DFT results

## Ta-W compound TaW4 (space group I4/m), neutral Ta vacancy (VTa), simulation box of 25 atoms
DFT (r2SCAN) results
mean radial displacement of the defect's first coordination shell (positive outward): -0.040 angstrom
maximum host-atom displacement Δr_max: 0.041 angstrom

## titanium telluride (TiTe2) (space group R-3m), neutral Ti vacancy (VTi), simulation box of 36 atoms
r2SCAN+D3(BJ) results
mean radial displacement of the defect's first coordination shell (positive outward): -0.014 angstrom
maximum host-atom displacement Δr_max: 0.126 angstrom